First-principles data

DFT (r2SCAN) predicts that Pt on the Ti site in anatase titanium(IV) oxide (space group I41/amd) has a distance from the Pt atom to its nearest neighbour, O (charge +4) of 1.91 Å, a displacement of the Pt atom from the lattice site (charge +4) of 0.01 Å, a distance from the Pt atom to its nearest neighbour, O (charge +3) of 1.92 Å, a displacement of the Pt atom from the lattice site (charge +3) of 0.01 Å, a distance from the Pt atom to its nearest neighbour, O (charge +2) of 1.90 Å and a displacement of the Pt atom from the lattice site (charge +2) of 0.07 Å.
DD-RSH-CAM predicts that an interstitial Pt atom in α-quartz silicon(IV) oxide (space group P3221) has a distance from the Pt atom to its nearest neighbour, O (charge +3) of 1.94 Å, a distance from the Pt atom to its nearest neighbour, O (charge +2) of 1.99 Å, a distance from the Pt atom to its nearest neighbour, O (charge +1) of 2.07 Å, a distance from the Pt atom to its nearest neighbour, O (charge 0) of 1.97 Å, a distance from the Pt atom to its nearest neighbour, Si (charge -2) of 2.22 Å and a distance from the Pt atom to its nearest neighbour, Si (charge -4) of 2.27 Å.
hybrid DFT (HSE06) gives an interstitial Pt atom in zirconium(IV) oxide (space group Pca21) (remark: this charge state isn't settled) a distance from the Pt atom to its nearest neighbour, O (charge +5) of 1.97 Å, a distance from the Pt atom to its nearest neighbour, O (charge +4) of 1.97 Å, a distance from the Pt atom to its nearest neighbour, O (charge +2) of 1.97 Å, a distance from the Pt atom to its nearest neighbour, O (charge 0) of 1.95 Å and a distance from the Pt atom to its nearest neighbour, Zr (charge -4) of 2.43 Å.
DFT (r2SCAN) gives Pt on Al's site in rhombohedral LaAlO3 (space group R-3c) (remark: this charge state isn't settled) a distance from the Pt atom to its nearest neighbour, O (charge 0) of 2.01 Å, a displacement of the Pt atom from the lattice site (charge 0) of 0.00 Å, a distance from the Pt atom to its nearest neighbour, O (charge -3) of 1.95 Å and a displacement of the Pt atom from the lattice site (charge -3) of 1.05 Å.
DD-RSH-CAM predicts that Pt on Ga's site in α-Ga2O3 (space group R-3c) (remark: this charge state isn't settled) has a distance from the Pt atom to its nearest neighbour, O (charge +3) of 1.92 Å, a displacement of the Pt atom from the lattice site (charge +3) of 0.21 Å, a distance from the Pt atom to its nearest neighbour, O (charge +2) of 1.91 Å, a displacement of the Pt atom from the lattice site (charge +2) of 0.18 Å, a distance from the Pt atom to its nearest neighbour, O (charge +1) of 1.99 Å and a displacement of the Pt atom from the lattice site (charge +1) of 0.15 Å.
DD-RSH-CAM gives interstitial Pt in bixbyite In2O3 (space group Ia-3) a distance from the Pt atom to its nearest neighbour, O (charge +4) of 2.02 Å and a distance from the Pt atom to its nearest neighbour, O (charge +2) of 1.95 Å.
DFT (r2SCAN) gives an interstitial Pt atom in IGZO (space group R3m) a distance from the Pt atom to its nearest neighbour, O (charge +4) of 2.04 Å and a distance from the Pt atom to its nearest neighbour, O (charge +2) of 2.01 Å.
DD-RSH-CAM gives Pt on Y's site in cubic Y2O3 (space group Ia-3) (on the 24d site with 6 O neighbours at a mean 2.28 Å) a distance from the Pt atom to its nearest neighbour, O (charge +3) of 1.91 Å, a displacement of the Pt atom from the lattice site (charge +3) of 0.07 Å, a distance from the Pt atom to its nearest neighbour, O (charge +2) of 1.97 Å, a displacement of the Pt atom from the lattice site (charge +2) of 0.04 Å, a distance from the Pt atom to its nearest neighbour, O (charge +1) of 2.06 Å and a displacement of the Pt atom from the lattice site (charge +1) of 0.08 Å.